Pd7P [Aea2] / r2SCAN / average Bader volume per Pd atom 15.3 Å^3 / average Bader volume per P atom 11.8 Å^3
NpK2S3 [C2/m] / r2SCAN+rVV10 / average Bader volume per K atom 21.0 Å^3 / average Bader volume per Np atom 19.6 Å^3 / average Bader volume per S atom 33.9 Å^3
C5H5NCl2 [P21/m] / r2SCAN+rVV10 / average Bader volume per C atom 10.1 Å^3 / average Bader volume per H atom 4.8 Å^3 / average Bader volume per N atom 12.9 Å^3 / average Bader volume per Cl atom 31.7 Å^3
Y3ONS2 [C2/m] / r2SCAN / average Bader volume per Y atom 14.1 Å^3 / average Bader volume per O atom 14.2 Å^3 / average Bader volume per N atom 18.8 Å^3 / average Bader volume per S atom 30.2 Å^3
SrPd2AuGe [P4/nmm] / r2SCAN / average Bader volume per Sr atom 17.9 Å^3 / average Bader volume per Pd atom 20.6 Å^3 / average Bader volume per Au atom 24.6 Å^3 / average Bader volume per Ge atom 17.5 Å^3
VHfAs [Pnma] / r2SCAN / average Bader volume per Hf atom 14.8 Å^3 / average Bader volume per V atom 12.7 Å^3 / average Bader volume per As atom 21.0 Å^3
FeCoCl4 [P-42c] / r2SCAN+U+rVV10 / average Bader volume per Co atom 12.8 Å^3 / average Bader volume per Fe atom 13.4 Å^3 / average Bader volume per Cl atom 30.3 Å^3
Pd2Pt8Ga [C2/m] / r2SCAN / average Bader volume per Pd atom 14.0 Å^3 / average Bader volume per Pt atom 16.0 Å^3 / average Bader volume per Ga atom 9.9 Å^3
Ir2NbMg [P4/mmm] / r2SCAN / average Bader volume per Mg atom 5.0 Å^3 / average Bader volume per Nb atom 11.8 Å^3 / average Bader volume per Ir atom 22.7 Å^3
RbK2GdP2O8 [P-3m1] / r2SCAN / average Bader volume per Rb atom 26.1 Å^3 / average Bader volume per K atom 18.8 Å^3 / average Bader volume per Gd atom 14.4 Å^3 / average Bader volume per P atom 2.8 Å^3 / average Bader volume per O atom 16.8 Å^3
Mg2Pt5GaB2 [P4/mbm] / r2SCAN / average Bader volume per Mg atom 5.3 Å^3 / average Bader volume per Pt atom 20.1 Å^3 / average Bader volume per Ga atom 11.2 Å^3 / average Bader volume per B atom 7.3 Å^3
RhNiCa2Ge4 [Amm2] / r2SCAN / average Bader volume per Ca atom 13.6 Å^3 / average Bader volume per Ni atom 15.0 Å^3 / average Bader volume per Rh atom 20.4 Å^3 / average Bader volume per Ge atom 21.3 Å^3